VMoSe2Te2 (P3m1) was studied in rev-vdW-DF2, where its theoretical band gap E<sub>g</sub> equals 0.00 eV.